DFT results

With BEEF-vdW, we obtain for orthorhombic HfSnK2Se4 [#65] (ordered P2/m structure with 62% unlike-atom pairs) (remark: doubtful: it includes the strain energy of another functional's geometry) a total energy with respect to the P2/m configuration with 46% unlike-atom pairs of 244.1 meV per atom. With SCAN0, we obtain for orthorhombic InTlNa2Br4 [#74] (remark: doubtful: it includes the strain energy of another functional's geometry) a total energy with respect to the P2/m configuration with 46% unlike-atom pairs of 2.923 meV per atom. Calculations on orthorhombic SnY4PTe2 [#74] (ordered C2/m structure with 46% unlike-atom pairs) with MACE-MPA-0 (machine-learned potential) yield a total energy with respect to the P2/m configuration with 46% unlike-atom pairs of -0.786 meV per atom.